Simulation summary

DFT-HSE06 gives a nickel-on-yttrium substitution (Ni_Y) in bixbyite Y₂O₃ (in its lowest form at each charge) (remark: not checked against measurements) a relaxation volume ΔV_rel of the +1 charge state, Fermi energy at the valence band edge of -19.2 Å³, a relaxation volume of the defect with charge +1, electron chemical potential at the CBM of -14.5 Å³, a dE_f/dε_∥ ((001) biaxial strain, tension positive, charge state +1, E_F = E_VBM) of 182 meV/%, a lowest slope of formation energy vs. tensile strain among defect orientations, uniaxial stress along [110], charge +1, Fermi level at the valence band maximum of 57 meV/% and a maximum strain derivative of the defect formation energy over orientations, uniaxial tension along [110], charge state +1, Fermi level at the VBM of 89 meV/%.
DD-r2SCAN predicts that a complex of hydrogen in an interstitial position and an oxygen-site vacancy (Hᵢ–V_O) in α-quartz GeO₂ (in its lowest form at each charge) (remark: not checked against measurements) has a relaxation volume ΔV_rel of the +1 charge state, Fermi energy at the valence band edge of -10.4 Å³, a relaxation volume of the defect with charge +1, electron chemical potential at the CBM of -2.8 Å³, a dE_f/dε_∥ ((001) biaxial strain, tension positive, charge state +1, E_F = E_VBM) of 38 meV/%, a lowest slope of formation energy vs. tensile strain among defect orientations, uniaxial stress along [100], charge +1, Fermi level at the valence band maximum of -2 meV/% and a maximum strain derivative of the defect formation energy over orientations, uniaxial tension along [100], charge state +1, Fermi level at the VBM of 26 meV/%.